DFT results

When BaNi2(AsO4)2 in R-3 is calculated with r²SCAN+U+rVV10, the average surface energy γ_avg of the Wulff particle is 0.92 J/m², the area fraction of the dominant facet family in the Wulff shape is 53 %, the equilibrium morphology flatness is 1.22, the Wulff shape elongation is 1, the Wulff shape sphericity Ψ is 0.91 and the 5 nm particle formation energy is -1.741 eV/atom.
We ran DFT-r2SCAN on KGaPo2 in I4/mcm (elements: metals) and found that its ΔE for the lowest-energy site swap of two unlike atoms is 2.70 eV.
When Na3AgGeNb2TeO12 in C2 is calculated with DFT-r2SCAN, the calculated Eg (direct) is 2.85 eV.
We ran DFT-r2SCAN on Li3Zn2Be2Al3S10 in Pna2_1 and found that its density is 2.57 g cm⁻³, its decomposition energy (negative if stable) is 20 meV/atom and its energy of cohesion is 4.08 eV/atom.